orthorhombic HfGe (space group Cmcm, no. 63) by r²SCAN => d$_{NN}$(Ge–Ge) 2.63 Å, minimum Hf–Ge interatomic distance 2.69 Å
Sc5Mg24 (space group I-43m) by r²SCAN => d$_{NN}$(Mg–Mg) 2.81 Å, minimum Sc–Mg interatomic distance 3.13 Å
orthorhombic Sr$_2$Pd$_5$Cu$_5$ (space group Pmmm, no. 47) by r²SCAN => d$_{NN}$(Cu–Cu) 2.46 Å, minimum Pd–Cu interatomic distance 2.54 Å, minimum Sr–Cu interatomic distance 3.05 Å
YScCr2O6 (space group R3) by r2SCAN+U => minimum Cr–O interatomic distance 1.97 Å, minimum Sc–O interatomic distance 2.09 Å, minimum Y–O interatomic distance 2.19 Å
monoclinic C$_2$H$_4$Cl$_2$HgN$_4$ (space group P2$_1$/c, no. 14) by r2SCAN+rVV10 => minimum N–H interatomic distance 1.04 Å, minimum C–H interatomic distance 1.09 Å, d$_{NN}$(N–N) 1.29 Å, minimum C–N interatomic distance 1.33 Å, minimum Hg–Cl interatomic distance 2.36 Å
monoclinic Sr$_4$Mg$_3$Zn$_2$ (space group C2/m, no. 12) by r²SCAN => minimum Mg–Zn interatomic distance 2.85 Å, minimum Sr–Zn interatomic distance 3.38 Å
Be2(BO3)I (space group R-3c) by r²SCAN => minimum B–O interatomic distance 1.37 Å, minimum Be–O interatomic distance 1.60 Å, minimum Be–I interatomic distance 2.55 Å
orthorhombic Fe$_6$Ni$_5$Ir (space group Cmmm, no. 65) by r²SCAN => minimum Fe–Ni interatomic distance 2.49 Å, minimum Fe–Ir interatomic distance 2.57 Å
rhombohedral Mg$_2$Pt$_3$O$_8$ (space group R$\bar{3}$m, no. 166) by r²SCAN => minimum Pt–O interatomic distance 2.00 Å, minimum Mg–O interatomic distance 2.13 Å
cubic Na$_8$ZrP$_4$ (space group Fd$\bar{3}$m, no. 227) by r²SCAN => minimum Zr–P interatomic distance 2.53 Å, minimum Na–P interatomic distance 2.94 Å, minimum Na–Zr interatomic distance 2.95 Å
La8MgNi2Al (space group Imm2) by r²SCAN => minimum La–Ni interatomic distance 2.89 Å, d$_{NN}$(Al–Al) 3.00 Å, d$_{NN}$(Mg–Mg) 3.01 Å, minimum La–Al interatomic distance 3.38 Å, minimum La–Mg interatomic distance 3.50 Å
orthorhombic NbRuPtCu (space group Pmmm, no. 47) by r²SCAN => minimum Nb–Ru interatomic distance 2.63 Å, minimum Pt–Cu interatomic distance 2.63 Å
tetragonal HfMnPt$_6$ (space group P4/mmm, no. 123) by r²SCAN => minimum Mn–Pt interatomic distance 2.78 Å, d$_{NN}$(Pt–Pt) 2.78 Å, minimum Hf–Pt interatomic distance 2.81 Å
orthorhombic MnCoB (space group Pmma, no. 51) by r²SCAN => d$_{NN}$(B–B) 1.84 Å, minimum Co–B interatomic distance 2.06 Å, minimum Mn–B interatomic distance 2.21 Å
NbAuIn2 (space group P4/mmm) by r²SCAN => minimum Au–In interatomic distance 2.98 Å, minimum Nb–In interatomic distance 2.98 Å
monoclinic Cs$_2$Rb$_3$AtO$_6$ (space group C2/m, no. 12) by r²SCAN => minimum At–O interatomic distance 2.02 Å, minimum Rb–O interatomic distance 2.80 Å, minimum Cs–O interatomic distance 2.92 Å
rhombohedral NaTl$_2$ScI$_6$ (space group R3, no. 146) by r2SCAN+rVV10 => minimum Sc–I interatomic distance 2.88 Å, minimum Na–I interatomic distance 3.09 Å, minimum Tl–I interatomic distance 3.46 Å
triclinic C$_{28}$H$_{28}$O$_2$P$_2$ (space group P$\bar{1}$, no. 2) by r2SCAN+rVV10 => minimum C–H interatomic distance 1.08 Å, d$_{NN}$(C–C) 1.39 Å, minimum P–O interatomic distance 1.50 Å
trigonal GdTmCu$_2$O$_4$ (space group P$\bar{3}$m1, no. 164) by r²SCAN => minimum Cu–O interatomic distance 1.81 Å, minimum Tm–O interatomic distance 2.26 Å, minimum Gd–O interatomic distance 2.30 Å
triclinic K$_2$IF$_5$ (space group P$\bar{1}$, no. 2) by r²SCAN => minimum I–F interatomic distance 2.03 Å, minimum K–F interatomic distance 2.55 Å
triclinic C$_{32}$H$_{26}$F$_{10}$N$_2$O$_4$ (space group P$\bar{1}$, no. 2) by r2SCAN+rVV10 => minimum H–O interatomic distance 1.00 Å, minimum H–N interatomic distance 1.02 Å, minimum C–H interatomic distance 1.08 Å, minimum C–O interatomic distance 1.24 Å, minimum C–F interatomic distance 1.33 Å, d$_{NN}$(C–C) 1.38 Å
triclinic Co$_2$Fe$_3$Sb(PO$_4$)$_6$ (space group P1, no. 1) by r2SCAN+U => minimum P–O interatomic distance 1.50 Å, minimum Fe–O interatomic distance 1.92 Å, minimum Sb–O interatomic distance 1.93 Å, minimum Co–O interatomic distance 2.09 Å
triclinic C$_7$H$_7$N$_3$O$_2$S (space group P$\bar{1}$, no. 2) by r2SCAN+rVV10 => minimum H–N interatomic distance 1.02 Å, minimum C–H interatomic distance 1.08 Å, minimum O–N interatomic distance 1.23 Å, minimum C–N interatomic distance 1.33 Å, minimum C–S interatomic distance 1.69 Å
SiAsTe3 (space group R-3) by r2SCAN+rVV10 => d$_{NN}$(Si–Si) 2.28 Å, minimum Si–Te interatomic distance 2.52 Å, minimum As–Te interatomic distance 2.90 Å